Q: What does CCSD(T)//PBE0-D3(BJ) give for the gas-phase reaction WCl5(PMe3) → WCl5 + PMe3 (remark: spin-orbit coupling is treated only roughly)?
A: The enthalpy of bond dissociation at 298 K is 145.6 kJ/mol.

Task: estimate the r2SCAN-D4//PBE0-D3(BJ) result for the gas-phase reaction SnMe3 → SnMe2 + Me.
Answer: enthalpy of bond dissociation at 298 K 162.2 kJ/mol

Q: What does PBE0-D3(BJ) give for the gas-phase reaction BH3 → BH2 + H (remark: not checked against measurements)?
A: The enthalpy of bond dissociation at 298 K is 423.9 kJ/mol and the reaction entropy ΔS_r (298 K, 1 bar) is 120 J/(mol K).

Q: What does r2SCAN-D4//PBE0-D3(BJ) give for the gas-phase reaction Ni(CO)3(CNMe) → Ni(CO)2(CNMe) + CO (CNMe: methyl isocyanide) (remark: this method missed its lab check)?
A: The enthalpy of bond dissociation at 298 K is 136.3 kJ/mol.

Q: What does CCSD(T)//PBE0-D3(BJ) give for the gas-phase reaction GaH3(SMe2) → GaH3 + Me2S?
A: The enthalpy of bond dissociation at 298 K is 74.3 kJ/mol.

Q: What does PBE0-D3(BJ) give for the gas-phase reaction VCl3(NiPr2) → VCl3 + NiPr2 (remark: not checked against measurements)?
A: The enthalpy of bond dissociation at 298 K is 262.8 kJ/mol and the reaction entropy ΔS_r (298 K, 1 bar) is 204 J/(mol K).

Q: What does r2SCAN-D4//PBE0-D3(BJ) give for the gas-phase reaction Cr(triaz)3 → Cr(triaz)2 + triaz (triaz: 1,3-diisopropyltriazenido) (remark: not checked against measurements)?
A: The enthalpy of bond dissociation at 298 K is 291.2 kJ/mol.

Q: What does CCSD(T)//PBE0-D3(BJ) give for the gas-phase reaction MoCl5(CO) → MoCl5 + CO?
A: The enthalpy of bond dissociation at 298 K is 28.0 kJ/mol.